According to r²SCAN, Al1 O6 Y3 (Cmc21, no. 36) has an average Bader charge of Y of 2.23 e, an average Bader charge of Al of 2.54 e and an average Bader charge of O of -1.54 e.
According to r²SCAN, Hf1 Ir1 Ni1 Sc1 (F-43m, no. 216) has a plasma energy of 3.68 eV, an rms electron group velocity at E_F of 3.49 ×10⁵ m/s and a λ × ρ_0 of 13.8 ×10⁻¹⁶ Ω m².
At the r2SCAN+rVV10 shifted to the HSE06 gap level, Sr2CdCl6 (P21/c) shows a direct-transition absorption onset at α = 1 × 10⁴ cm⁻¹ of 5.98 eV, a theoretical E_onset − E_g of 0.24 eV, a direct-transition absorption onset at α = 10 × 10⁴ cm⁻¹ of 6.41 eV, an optical absorption coefficient for vertical transitions at a wavelength of 589 nm of 0.00 per μm and a maximum theoretical PV efficiency for a 0.5-micrometer-thick absorber (direct absorption only) of 0.0 %.
According to r²SCAN, Cl1 Mo1 O4 Yb1 (P-1, no. 2) has a G of 27.3 GPa, a Young's modulus of 71.9 GPa, a Poisson's ratio ν of 0.32, a ρ of 5.17 g/cc, an incompressibility K of 63.2 GPa and an elastic anisotropy (universal index) of 1.8.